First-principles data

Within ωB97M-V//ωB97X-D3(BJ), the gas-phase dissociative electron attachment e⁻ + Ru(EtCp)(CO) → Ru(EtCp)⁻ + CO (remark: not checked against measurements; a ground state's spin is unsure) is found to have a thermochemical threshold at 0 K of 1.84 eV.
Within transition-state theory on rev-vdW-DF2//r2SCAN+rVV10, the reaction [C6H5S]* + Ru(tmm)(CO)3 → [C6H5S]Ru(tmm)(CO)2* + CO (Ru(tmm)(CO)3 = tricarbonyl(trimethylenemethane)ruthenium) at a full inhibitor layer of benzenethiol (bound by PhSH → C6H5S* + ½ H2; 2.8 per nm²) on bare TiN(100) (1.78 nm² cell, gas at 10 Pa) (remark: not checked against measurements; a higher saddle may lie on the way; a spectator ligand has slipped on or left its metal; an unconfirmed saddle; its electronic state is in doubt; with estimated vibrations) is found to have an Arrhenius activation energy referenced to the adsorbed state at 250 °C of 1.46 eV and a log10 of the rate constant from the adsorbed state in s⁻¹ at 250 °C of -2.8.
Within r2SCAN, ZnO (hexagonal, P63mc) with 2.78% Mo occupancy on the Zn site (1.2×10²¹ cm⁻³) (periodic array of neutral dopants, at the undoped r2SCAN lattice, site symmetry 3m) (remark: not checked against measurements) is found to have an average Mo nearest-neighbor distance of 1.947 angstrom, a min. NN distance of Mo of 1.925 angstrom, a longest Mo nearest-neighbor bond length of 2.014 angstrom, an off-centre displacement of molybdenum of 0.28 angstrom, a total magnetic moment per dopant of 2.09 Bohr magnetons and an average distance from the original host atom to its nearest neighbors before substitution of 1.973 angstrom.
Within r2SCAN+rVV10, a single C adatom on monolayer WSe2 (remark: not checked against measurements; one such structure, met by chance) is found to have an E_ads relative to the isolated atom, incorporated or surface-restructured configuration of -4.588 eV.
Within ωB97M-V/SMD//B3LYP-D4, the Si–C cleavage reaction Si(OSiH₃)₃–CH₃ + H2O in aqueous solution (ethylenediamine-assisted, cluster model of low-k OSG) (3 further explicit waters, etchant at 1 mol/L, associative path) (remark: this method missed its lab check) is found to have a free energy of the pre-reaction complex with respect to the isolated reactants at 25 °C of 30.0 kJ mol⁻¹, a Gibbs free energy of the first transition state (Si-O bond formation and H transfer) relative to the separated reactants at 25 °C of 73.8 kJ mol⁻¹, a ΔG(INT) vs. separated reactants (adduct, 25 °C) of 49.8 kJ mol⁻¹, a G(TS2) − ΣG(isolated reactants) for Si–C bond breaking with H transfer at 25 °C of 154.7 kJ mol⁻¹ and a ΔG of the product complex vs. separated reactants (25 °C) of -74.2 kJ mol⁻¹.
Cl⁺ fragment ion production via e⁻ + TiCl₃(NC₄H₈) → TiCl₂(NC₄H₈) + Cl⁺ + 2e⁻ in the gas phase (ligand: pyrrolidino) was studied in B2GP-PLYP-D3(BJ)//ωB97X-D3(BJ) (remark: not checked against measurements), where its thermochemical threshold at 0 K equals 17.27 eV.
Within PBEsol, Zr-doped SrTiO₃ perovskite (1 Zr replacing Ti per 4 f.u.) (stress-free, space group P1, pseudocubic axes a ≤ b ≤ c) (remark: not checked against measurements) is found to have an a-axis length of 3.925 angstrom, a unit-cell dimension b of 3.931 angstrom, a c-axis length of 3.986 angstrom, a Vf.u. of 61.50 Å^3, a mean angle subtended at a shared anion by adjacent octahedral cations of 165.9 ° and a max(abs(α − 90°), abs(β − 90°), abs(γ − 90°)) of 0.1 °.
S-site B (B_S) in ordered GeSe₀.₇₅S₀.₂₅ (P1̄, no. 2) (an ordered alloy) was studied in HSE06, where its maximum stable charge state, q_max equals 1 e and its lower limit of the stable charge states equals -3 e.
gaseous CClI2 (name: chlorodiiodomethyl radical) was studied in binary-encounter-Bethe (BEB) theory on Hartree-Fock orbitals with an ωB97M-V threshold (remark: not checked against measurements), where its total ionisation cross section σ_ion for 50 eV electrons equals 14.6 Å², its total ionisation cross section σ_ion for 70 eV electrons equals 14.7 Å², its total ionisation cross section σ_ion for 100 eV electrons equals 13.7 Å², its total ionisation cross section σ_ion for 200 eV electrons equals 10.2 Å², its total ionisation cross section σ_ion for 500 eV electrons equals 5.67 Å² and its total ionisation cross section σ_ion for 1000 eV electrons equals 3.37 Å².
Within HSE06 on r2SCAN geometries, an O atom (bonded to 2 In and 1 Ga; 3.08 Å from the defect) at an O vacancy holding one H (charge +1; as H on metal; the missing O was bonded to 2 In and 1 Ga; nearest metals In at 1.8 Å, In at 2.0 Å, Ga at 2.8 Å, In at 3.6 Å and Ga at 3.7 Å) in a-InGaO (In:Ga = 1:1) (remark: such values missed their lab check; a learned potential made the glass; includes a lasting rearrangement of the glass) is found to have a NQCC C_Q for ¹⁷O of 4.32 MHz.
loss of a C atom from CC(CF₃)O* to the Rh(111) surface, leaving CF₃CO* + C* was studied in RPBE//rev-vdW-DF2 (remark: not checked against measurements), where its energy change of the surface reaction, each species adsorbed on its own equals 0.02 eV.
Within RPBE ΔSCF on r2SCAN+rVV10 geometries, a C atom (bonded to H, 2 C and Hf; one of 5 alike) of intact adsorbed HfCp(NMe2)3 on pristine copper (111) substrate (coverage 0.67 per nm²) (remark: its lab check passed, but had no case like this; a charge-transfer final state, so the main line may lie higher) is found to have an EB(C 1s) (EF = 0, calibrated to one experimental line) of 285.30 eV.